DFT results

* orthorhombic Au3AgSr4 in Pmm2: DFT-r2SCAN L* 74, a* value 10, b* value 4, C* (CIELAB color) 11
* orthorhombic GaCu2Y2 in Immm: DFT-r2SCAN L* 82, a* value -3, b* value 16, C* (CIELAB color) 16
* RhIr2Zn5 in I4/mmm: DFT-r2SCAN L* 81, a* value -2, b* value 2, C* (CIELAB color) 3
* Sc3Pt3Al2 in P63/mcm: DFT-r2SCAN L* 76, a* value 2, b* value 4, C* (CIELAB color) 5
* tetragonal RuCo2Zr3 in P4/mmm: DFT-r2SCAN L* 75, a* value 1, b* value -2, C* (CIELAB color) 2
* Hf6Rh5Zn in Immm: DFT-r2SCAN L* 72, a* value 8, b* value 11, C* (CIELAB color) 14
* orthorhombic Ag5Pd6Te in Immm: DFT-r2SCAN L* 80, a* value 1, b* value 6, C* (CIELAB color) 6
* tetragonal ZnPt6Mn in P4/mmm: DFT-r2SCAN L* 82, a* value 2, b* value -7, C* (CIELAB color) 7
* rhombohedral Al6Au12La in R-3m: DFT-r2SCAN L* 88, a* value -1, b* value 4, C* (CIELAB color) 4
* SrPd4Ga6 in P-6m2: DFT-r2SCAN L* 87, a* value -2, b* value 10, C* (CIELAB color) 11
* Y3Zr2Sb3 in P63/mcm: r2SCAN+rVV10 L* 71, a* value 1, b* value 5, C* (CIELAB color) 5
* tetragonal Mn2Y3N6 in I4/mmm: DFT-r2SCAN L* 65, a* value -4, b* value -4, C* (CIELAB color) 6